[PET-OMat-S+D3(BJ) (machine-learned potential)] Mg₅HgS₃Se₃ (space group P3m1): GH = 15.00 GPa, Hill-averaged Young's modulus = 41.12 GPa, stiffness matrix element C11 = 78.63 GPa, stiffness matrix element C12 = 43.52 GPa, stiffness matrix element C13 = 37.46 GPa, stiffness matrix element C33 = 83.79 GPa